First-principles data

Formula  Case  Functional  Remark  Result
(-111) face of monoclinic-phase HfO$_{2}$ hydroxylated to 2.3 terminal and 2.3 bridging OH nm⁻² with 2.3 coadsorbed H$_{2}$O nm⁻²  Si atom (in C4H12NSi; bonded to 2 H and N, and to O of the surface) of the adsorbed product of the step O-H* + SiH2(NEt2)2 → O-SiH2(NEt2)* + HNEt2, 0.76 nm⁻² coverage  r²SCAN+rVV10  the product may have lower forms  distance from Si to its nearest bonded H neighbour 1.47 Å; distance from Si to its farthest bonded H neighbor 1.49 Å; internuclear distance of the silicon-nitrogen bond 1.78 Å; adsorbate–substrate bond distance d(Si–O) 1.61 Å; height h above the top non-H atom of the adsorbate-free slab 0.9 Å
amorphous Al$_{2}$O$_{3}$ bearing 7.2 OH groups per square nanometer  Si atom (in a molecule with no bond to the surface; bonded to 3 H and N) of intact adsorbed SiH3(NiPr2), 0.90 nm⁻² coverage  r²SCAN+rVV10  one small patch, and a learned potential made the glass; the surface is metastable, as it has a lower form  distance from Si to its nearest bonded H neighbour 1.48 Å; distance from Si to its farthest bonded H neighbor 1.49 Å; internuclear distance of the silicon-nitrogen bond 1.75 Å; height h above the top non-H atom of the adsorbate-free slab 0.8 Å
clean (001) face of TiSi$_{2}$ in the C54 structure  Si atom (bonded to 3 H and Cl, and to Ti of the surface) of intact adsorbed SiH3Cl, 0.64 nm⁻² coverage  r²SCAN+rVV10  the thin slab distorts; the surface is metastable, as it has a lower form; at best metastable, as a reacted form is lower  distance from Si to its nearest bonded H neighbour 1.49 Å; distance from Si to its farthest bonded H neighbor 1.72 Å; internuclear distance of the silicon-chlorine bond 2.12 Å; adsorbate–substrate bond distance d(Si–Ti) 2.60 Å; height h above the top non-H atom of the adsorbate-free slab 2.0 Å